First-principles data

1. clean MgO(100) slab, surface Mg atom (bonded to 5 O, and to F of the adsorbate; 0.1 Å above the adsorbate-free surface's top heavy atom; one of 4 alike) beside intact adsorbed WF6, coverage 0.71 per nm²: PBEsol ΔSCF on r²SCAN+rVV10 geometries (remark: its lab check passed, but had no case like this; a bond of the surface opens) Mg 2p3/2 binding energy shift relative to the substrate peak 0.79 eV